First-principles data

We ran r²SCAN on AuScYZn [F4̄3m] and found that its electrons per atom (filled shells, Y 4d) is 2.5, its band centre from the Fermi level (filled shells, Y 4d) is -2.36 eV, its electrons per atom (filled shells, Sc 3d) is 1.8, its band centre from the Fermi level (filled shells, Sc 3d) is -1.89 eV, its electrons per atom (filled shells, Au 5d) is 9.6 and its band centre from the Fermi level (filled shells, Au 5d) is -5.13 eV. We ran r²SCAN on CuMgY [Cmcm] and found that its electrons per atom (filled shells, Y 4d) is 2.4, its band centre from the Fermi level (filled shells, Y 4d) is -1.70 eV, its electrons per atom (filled shells, Cu 3d) is 9.7 and its band centre from the Fermi level (filled shells, Cu 3d) is -3.20 eV. We ran r²SCAN on F₆PaPb [Fm3̄m] and found that its electrons per atom (filled shells, Pa 5f) is 1.7, its band centre from the valence band top (filled shells, Pa 5f) is -2.50 eV, its electrons per atom (filled shells, F 2p) is 5.5 and its band centre from the valence band top (filled shells, F 2p) is -6.52 eV. We ran r²SCAN on LaMnOSb [P4/nmm] and found that its electrons per atom (filled shells, Sb 5s) is 1.7, its band centre from the valence band top (filled shells, Sb 5s) is -9.41 eV, its electrons per atom (filled shells, Sb 5p) is 4.2, its band centre from the valence band top (filled shells, Sb 5p) is -2.41 eV, its electrons per atom (filled shells, O 2p) is 4.7 and its band centre from the valence band top (filled shells, O 2p) is -4.04 eV. We ran r²SCAN on Ga₇La₂Pt [P4̄m2] and found that its electrons per atom (filled shells, La 5d) is 2.1, its band centre from the Fermi level (filled shells, La 5d) is -2.60 eV, its electrons per atom (filled shells, La 4f) is 0.2, its band centre from the Fermi level (filled shells, La 4f) is -1.68 eV, its electrons per atom (filled shells, Pt 5d) is 9.0 and its band centre from the Fermi level (filled shells, Pt 5d) is -3.36 eV. We ran r²SCAN on Ni₂Sc₆Sn [Immm] and found that its electrons per atom (filled shells, Sc 3d) is 1.9, its band centre from the Fermi level (filled shells, Sc 3d) is -1.52 eV, its electrons per atom (filled shells, Ni 3d) is 8.8, its band centre from the Fermi level (filled shells, Ni 3d) is -2.37 eV, its electrons per atom (filled shells, Sn 5s) is 1.4 and its band centre from the Fermi level (filled shells, Sn 5s) is -8.03 eV. We ran r²SCAN on Y3Ru2Ir [P4/mmm] and found that its electrons per atom (filled shells, Y 4d) is 2.0, its band centre from the Fermi level (filled shells, Y 4d) is -2.02 eV, its electrons per atom (filled shells, Ru 4d) is 7.5, its band centre from the Fermi level (filled shells, Ru 4d) is -1.40 eV, its electrons per atom (filled shells, Ir 5d) is 8.1 and its band centre from the Fermi level (filled shells, Ir 5d) is -2.37 eV. We ran r2SCAN+rVV10 on C₁₄H₁₂ClNO₃S [P1̄] and found that its electrons per atom (filled shells, C 2p) is 2.8, its band centre from the valence band top (filled shells, C 2p) is -4.33 eV, its electrons per atom (filled shells, H 1s) is 0.7, its band centre from the valence band top (filled shells, H 1s) is -5.36 eV, its electrons per atom (filled shells, O 2p) is 4.7 and its band centre from the valence band top (filled shells, O 2p) is -3.45 eV. We ran r²SCAN on AcAg₂Cs₃F₉ [P3̄m1] and found that its electrons per atom (filled shells, Ac 5f) is 0.5, its band centre from the Fermi level (filled shells, Ac 5f) is -4.01 eV, its electrons per atom (filled shells, F 2p) is 5.6 and its band centre from the Fermi level (filled shells, F 2p) is -3.83 eV. When MgHg4S5 [P3m1] is calculated with r2SCAN+rVV10, the electrons per atom (filled shells, Hg 5d) is 10, the band centre from the valence band top (filled shells, Hg 5d) is -6.54 eV, the electrons per atom (filled shells, S 3p) is 5.1 and the band centre from the valence band top (filled shells, S 3p) is -2.74 eV. When Ba₄In₂Mg [R3̄m] is calculated with r²SCAN, the electrons per atom (filled shells, Ba 5p) is 6.0, the band centre from the Fermi level (filled shells, Ba 5p) is -14.26 eV, the electrons per atom (filled shells, In 5s) is 1.7, the band centre from the Fermi level (filled shells, In 5s) is -4.91 eV, the electrons per atom (filled shells, In 5p) is 3.4 and the band centre from the Fermi level (filled shells, In 5p) is -0.73 eV. When Br₂La₄OsPt [P2/m] is calculated with r2SCAN+rVV10, the electrons per atom (filled shells, Pt 5d) is 8.8, the band centre from the Fermi level (filled shells, Pt 5d) is -3.90 eV, the electrons per atom (filled shells, Br 4p) is 5.4 and the band centre from the Fermi level (filled shells, Br 4p) is -5.69 eV. We ran r2SCAN+U on Ce₂O₄PuTe [P4/mmm] and found that its electrons per atom (filled shells, Ce 5d) is 1.4, its band centre from the Fermi level (filled shells, Ce 5d) is -4.28 eV, its electrons per atom (filled shells, Ce 4f) is 1.1, its band centre from the Fermi level (filled shells, Ce 4f) is -0.75 eV, its electrons per atom (filled shells, Pu 6d) is 1.3 and its band centre from the Fermi level (filled shells, Pu 6d) is -5.03 eV. We ran r²SCAN on Ag₅Ca₃ [P6̄2m] and found that its electrons per atom (filled shells, Ag 4d) is 9.9 and its band centre from the Fermi level (filled shells, Ag 4d) is -5.06 eV. We ran r2SCAN+rVV10 on Cl₅FGe₃ [Cm] and found that its electrons per atom (filled shells, F 2p) is 5.6 and its band centre from the valence band top (filled shells, F 2p) is -4.52 eV. We ran r²SCAN on ordered LaRh₂Sb₁.₅As₀.₅ [P4̄m2] and found that its electrons per atom (filled shells, As 4p) is 3.4 and its band centre from the Fermi level (filled shells, As 4p) is -4.01 eV.